Simulation summary

Task: estimate the DFT-r2SCAN result for a (001)-oriented surface of orthorhombic FeHfP (Pnma, #62) (outermost layer Fe, subsurface P).
Answer: outward relaxation of surface Fe atoms relative to the slab center -0.08 Å